Calculated properties

We ran HSE06 ΔSCF on r2SCAN+rVV10 geometries on a Si atom (bonded to 3 Cl and Si, and to O of the surface) of intact adsorbed Si2Cl6 on bare m-HfO2(-111) surface (areal coverage of 0.76 per square nanometer) (remark: its lab check passed, but had no case like this; at best metastable, as a reacted form is lower) and found that its EB(Si 2p3/2) (adsorbate-free surface E_vac = 0, calibrated to one experimental line) is 107.66 eV. When a surface Si atom (bonded to 3 N, and to O of the adsorbate; 1.3 Å below the adsorbate-free surface's top heavy atom) beside adsorbed atomic O on β-Si3N4(10-10) surface with 4.5 NH2 and 4.5 NH groups per nm² (areal coverage of 0.76 per square nanometer) is calculated with PBEsol ΔSCF on r2SCAN+rVV10 geometries (remark: its lab check passed, but had no case like this; at best metastable, as a reacted form is lower; a bond of the surface opens), the EB(Si 2p3/2) (adsorbate-free surface E_vac = 0, calibrated to one experimental line) is 105.74 eV and the ΔEB(Si 2p3/2) relative to the substrate line is 0.29 eV.